substrate-free Hf0.5Zr0.5O2 film 8 cation layers thick, cut parallel to the (112) plane of the tetragonal P42/nmc crystal, indexed on a 3.6 × 3.6 × 5.2 Å cell, Hf and Zr in alternate planes, with 1 × (O replaced by NH) on each face per 37 Å² cell
functional: r2SCAN+rVV10
remark: the same calculation in HSE06 missed its lab check; it may have no barrier to the lower form; sensitive to the arrangement of H; only metastable; the k-mesh can miss a band edge
bulk-referenced ionization potential (average of the two surfaces): 6.59 eV